Calculated properties

Si: the Si(001) surface with 1 Al and 3 N added, structure dd8186 by PBEsol => energy relative to the initial configuration -1.01 eV
HfO2: polar orthorhombic HfO2 with 1 H added, in charge state +1, structure bc008b by r²SCAN => energy relative to the initial configuration -0.93 eV
MoS2: monolayer MoS2 with 2 Ni and 1 Re added, and 1 Mo and 1 S removed, structure 61f67a by r²SCAN => energy relative to the initial configuration -0.18 eV
TiN: the TiN(001) surface with 1 N, 1 O and 2 H added, structure 08a0b0 by PBEsol => energy relative to the initial configuration -4.52 eV
Cu: the Cu(111) surface with 2 Cu and 1 Si added, structure 9b965e by PBEsol => energy relative to the initial configuration -0.51 eV
GaN: the GaN(10−10) surface with 4 Mg added and 3 Ga removed, structure 0d5cb4 by PBEsol => energy relative to the initial configuration -0.66 eV
Al2O3: α-Al2O3 with 1 Hf added, and 1 Al and 2 O removed, in charge state +1, structure 455f3f by PBEsol => energy relative to the initial configuration -0.01 eV